Simulation summary

compound & space group & system & measured & functional & remark & result \\
\hline
Al3As2Sb & Pm, No. 6 & - & - & DFT (r2SCAN) & - & calculated E_gap 1.3 eV \\
Sr2ZrTiO6 & Pmm2 & - & - & DFT (PBEsol) & - & calculated smallest direct gap 2.834 eV \\
HgBaF4 & R-3m, No. 166 & - & - & hybrid DFT (HSE06) & - & calculated E_gap 4.2 eV \\
CoY2Si2 & C2/m, No. 12 & - & - & DFT (PBE) & - & average volume per atom 19 Å³/atom \\
TiCo2PtSi4 & Pm & -1% uniaxial strain along [100] & - & PET-OMat-S (machine-learned potential) & - & strain energy per atom 0.480 meV per atom; stress along the uniaxial loading direction (positive for tension) -1.099 GPa \\
HfGe & Fm-3m & - & - & DFT (PBE) & - & stiffness matrix element C44 25.05 GPa; Poisson's ratio (Voigt–Reuss–Hill average) 0.313; v_L (polycrystal) 4.168 km/s; polycrystalline shear wave velocity 2.175 km/s; θ_D from the mean sound velocity 266.3 K \\
ordered NaTa0.5Nb0.5O3 & Fm-3m, No. 225 & - & - & WC & doubtful & orientationally averaged effective hole mass (harmonic average) 1.604 m_e \\
HfLaNO2 & Pmma, No. 51 & - & - & DFT (r2SCAN) & - & average volume per atom 14 Å³/atom \\
fluorite-type germanium dioxide & - & - & - & rigid-ion Morse (force field) & - & ΔE (vs. P3221 phase) 723.9 meV per atom \\
wurtzite ZnSe & P63mc & +3% biaxial strain in the (0001) plane & unstrained ZnSe (zincblende, F-43m): hole mass = 0.6 m_e & DFT (PBE) & - & orientationally averaged effective hole mass (harmonic average) 0.204 m_e; strain energy per atom 13.72 meV per atom; average in-plane stress (tensile positive) 3.131 GPa \\
WNb3C2 & Cm, No. 8 & +1% strain along the [001] axis, no transverse cell relaxation & - & DFT (PBEsol) & - & density of electronic states g(E) within roughly 0.2 eV on either side of the Fermi level 0.388 states/eV per atom; strain energy per atom 1.840 meV per atom; stress along the uniaxial loading direction (positive for tension) 4.680 GPa \\
SnTiPb2O6 & Pmm2, No. 25 & - & - & MACE-MPA-0 (machine-learned potential) & without LO-TO splitting & top zone-centre optical mode 681 1/cm \\
silver gallium oxide & P3m1, No. 156 & - & - & DFT (r2SCAN) & doubtful & density of electronic states g(E) within roughly 0.2 eV on either side of the Fermi level 0.140 states/eV per atom \\
ZrTa2C3 & Immm, No. 71 & keeping the Ta2TiC3 lattice & - & DFT (r2SCAN) & - & mean distance to the closest neighbouring atom 2.194 angstrom; average distance from the Zr site to its 6 nearest neighbors 2.238 angstrom \\
Zn4AlVO8 & P2/m & +2.4% uniaxial strain along [001] & - & DFT (PBE) & - & unit cell dimension a 5.221 angstrom; lattice constant b 2.965 angstrom; c-axis lattice parameter 9.653 angstrom; density 5.211 g/cm^3; mean distance to the closest neighbouring atom 1.912 angstrom; minimum first-shell distance around Al 1.946 angstrom \\
TiMoSi2 & Pmc21 & +0.75% biaxial strain in the (100) plane & - & DFT (PBE) & - & density of electronic states g(E) within roughly 0.2 eV on either side of the Fermi level 0.790 states/eV per atom; strain energy per atom 1.102 meV per atom; average in-plane stress (tensile positive) 1.735 GPa \\